First-principles data

1. corundum (Al₂O₃), complex formed by a carbon substitutional on aluminum and a carbon substitutional on aluminum, charge +4, Ci symmetry: r²SCAN 2nd shortest C–O bond length at the defect 1.264 angstrom, smallest bond length r(C–O) at the defect centre 1.264 angstrom, net spin magnetic moment 2 μ_B